Calculated properties

We ran r²SCAN on Au4Sn2Sb (P2_1/m, No. 11) and found that its average partial charge on gold by Bader partitioning is -0.46 e, its average partial charge on tin by Bader partitioning is 0.74 e and its average partial charge on antimony by Bader partitioning is 0.35 e.
We ran r²SCAN+rVV10 on Sr4BiAs2 (I-42d, No. 122) and found that its average partial charge on strontium by Bader partitioning is 1.37 e, its average partial charge on bismuth by Bader partitioning is -1.70 e and its average partial charge on arsenic by Bader partitioning is -1.89 e.
When Fe2TiTe3 (P2_1/m, No. 11) is calculated with r²SCAN+rVV10, the average partial charge on iron by Bader partitioning is 0.30 e, the average partial charge on titanium by Bader partitioning is 1.36 e and the average partial charge on tellurium by Bader partitioning is -0.65 e.
We ran r²SCAN on Y6TeSe3S2 (C2/m, No. 12) and found that its average partial charge on yttrium by Bader partitioning is 1.68 e, its average partial charge on tellurium by Bader partitioning is -1.53 e, its average partial charge on selenium by Bader partitioning is -1.60 e and its average partial charge on sulfur by Bader partitioning is -1.86 e.